First-principles data

| Compound | Space group | Case | Method | G0W0-corrected r2SCAN minimum direct band gap [eV] | r2SCAN-based G0W0 direct–fundamental gap difference [eV] | experimental value |
|---|---|---|---|---|---|---|
| potassium azide (KN3) | #12 | start: r²SCAN | G₀W₀@r2SCAN | 7.73 | 0.00 | - |
| BaCdAsH | P3m1 | start: r²SCAN | G₀W₀@r2SCAN | 1.77 | 0.00 | - |
| Na2Te | Fm-3m | start: r²SCAN | G₀W₀@r2SCAN | 4.01 | 0.00 | - |
| AuLiAs2I8 | #5 | start: r²SCAN | G₀W₀@r2SCAN | 2.70 | 0.00 | - |
| defect chalcopyrite mercury gallium sulfide | #82 | start: r²SCAN | G₀W₀@r2SCAN | 3.04 | 0.00 | smallest direct gap 2.84 eV (thiogallate, 300 K, optical) |
| Ca2MgN2 | Pbcn | - | G₀W₀@r2SCAN | 2.80 | 0.07 | - |
| selenium(IV) oxide (SeO2) | #135 | start: r²SCAN | G₀W₀@r2SCAN | 6.09 | 0.28 | - |
| ordered In0.5Al0.5Sb | #115 | start: r²SCAN | G₀W₀@r2SCAN | 1.38 | 0.00 | - |
| Li2CsCl3 | #139 | start: r²SCAN | G₀W₀@r2SCAN | 8.88 | 0.26 | - |
| ScAl2O3N | R3m | - | G₀W₀@r2SCAN | 6.79 | 0.13 | - |
| defect chalcopyrite cadmium aluminum sulfide | #82 | - | G₀W₀@r2SCAN | 4.65 | 0.04 | band gap 4.2 eV (tetragonal, approximate) |
| indium(I) tetrafluoroborate (InBF4) | #198 | - | G₀W₀@r2SCAN | 7.98 | 0.00 | - |
| ScCsO2 | #33 | - | G₀W₀@r2SCAN | 5.88 | 0.00 | - |
| NaBeP | P4/nmm | start: r²SCAN | G₀W₀@r2SCAN | 2.78 | 0.07 | - |
| Zr2ScO5Br | #31 | - | G₀W₀@r2SCAN | 4.96 | 0.05 | - |